DFT results

Task: estimate the Meep, on r2SCAN+U with the gap of HSE06 result for Mn3O6W (R-3, rhombohedral).
Answer: polarization extinction ratio (PER) of the wire grid at 365 nm 9.7 dB and wire grid polarizer transmission (365 nm) 78 %

Q: What does HSE06 hybrid DFT give for Pb4Zr3TiO12 (I4mm)?
A: The calculated E_gap is 3.28 eV.

Q: What does r2SCAN meta-GGA give for InPt2Y (P6_3/mmc, hexagonal)?
A: The density is 12.21 g cm⁻³, the energy above the lowest-energy combination of other phases is -26 meV atom⁻¹, the cohesion energy is 5.54 eV per atom and the total density of states (TDOS) at EF is 0.56 per eV per atom.

Task: estimate the r2SCAN meta-GGA result for AlCu2GaSe4(100) (I-4, tetragonal).
Answer: specific surface energy 0.80 J m-2